DFT-r2SCAN predicts that ZrTa2Mn3 (P4/mmm) has an imaginary dielectric function ε2 (interband only) at 0.5 eV of 42, an imaginary dielectric function ε2 (interband only) at 0.75 eV of 21, an imaginary dielectric function ε2 (interband only) at 1 eV of 13, an imaginary dielectric function ε2 (interband only) at 1.25 eV of 14, an imaginary dielectric function ε2 (interband only) at 1.5 eV of 20 and an imaginary dielectric function ε2 (interband only) at 2 eV of 31.
r²SCAN+rVV10 gives C3H13CaO11P (P21) a second-order elastic constant C44 of 18.9 GPa, a second-order elastic constant C55 of 10.6 GPa, a second-order elastic constant C66 of 18.0 GPa, a second-order elastic constant C15 of 2.6 GPa, a second-order elastic constant C25 of -3.2 GPa and a second-order elastic constant C35 of 1.4 GPa.
DFT-r2SCAN predicts that Sr2Ni5Cu5 (Pmmm) has a formation energy per atom of 0.00 eV/atom.
DFT-r2SCAN gives α-Cu3V2O8 a Cu 3d PDOS per atom integrated over occupied states of 9.2, a normalized first moment of the occupied Cu 3d projected density of states about the VBM of -2.23 eV, a V 3d PDOS per atom integrated over occupied states of 3.0, a normalized first moment of the occupied V 3d projected density of states about the VBM of -4.03 eV, an O 2p PDOS per atom integrated over occupied states of 4.9 and a normalized first moment of the occupied O 2p projected density of states about the VBM of -3.49 eV.